DFT results

compound	symmetry	functional	result
Ti2MoGa	#123	r2SCAN meta-GGA	unscreened plasma energy of free electrons 4.22 eV; least unscreened plasma energy over polarisations 3.55 eV; sunlight absorbed by an opaque piece 44 %; daylight through a 10 nm film 16 %; mean interband ε2 from 800 to 2500 nm 28
ZrMoGe	Pnma	r2SCAN meta-GGA	bulk modulus 179 GPa
V2Ir3Ga	#123	r2SCAN meta-GGA	shear modulus 123 GPa; Young's modulus 318 GPa; Poisson ratio 0.30; density 15 g/cm³; hydrostatic bulk modulus 260 GPa; universal anisotropy index 0.42
Sc6Ge2SiS3	#12	r2SCAN meta-GGA	absorption of a small sphere in water (400 to 700 nm) 18 μm²/μm³; absorption of a small sphere in water (700 to 1350 nm) 6.5 μm²/μm³
C16H15CdClN2O2S	P-1	HSE06 hybrid DFT	calculated band gap 2.6 eV
Hf2Ga	#140	r2SCAN meta-GGA	interband ε2 (3 eV) 15; interband ε2 (5 eV) 7.4
V2NiGa	#123	r2SCAN meta-GGA	nearest neighbours (Ni–Ga) 2.51 Å; nearest neighbours (V–V) 2.51 Å
Ca2Pt7GaP3	I-4m2	r2SCAN meta-GGA	field gradient Vzz (Ca) -0.54 ×10²¹ V/m²; field gradient's asymmetry (Ca) 0.06; quadrupole coupling size (Ca) 0.533 MHz; highest NQR line (Ca) 0.114 MHz; field gradient Vzz (Ga) 0.49 ×10²¹ V/m²; field gradient's asymmetry (Ga) 0.00
Ti6WZn5	Cmmm	r2SCAN meta-GGA	states at Fermi level with spin-orbit coupling 0.73 per eV per atom; cohesive energy with spin-orbit coupling 3.78 eV/atom
ZnSnF4	#1	r2SCAN meta-GGA	electrons per atom (filled shells, F 2p) 5.7; band centre from the valence band top (filled shells, F 2p) -4.05 eV
Tl2Sn2Si2O7	#164	r2SCAN meta-GGA	shear modulus 24.3 GPa; Young's modulus 62.8 GPa; Poisson ratio 0.29; density 6.22 g/cm³; hydrostatic bulk modulus 43.4 GPa; universal anisotropy index 1.9
LaYCu2GeSi	#156	r2SCAN meta-GGA	field gradient Vzz (Ge) 0.07 ×10²¹ V/m²; field gradient's asymmetry (Ge) 0.00; quadrupole coupling size (Ge) 0.339 MHz; highest NQR line (Ge) 0.057 MHz; field gradient Vzz (Si) -0.30 ×10²¹ V/m²; field gradient's asymmetry (Si) 0.00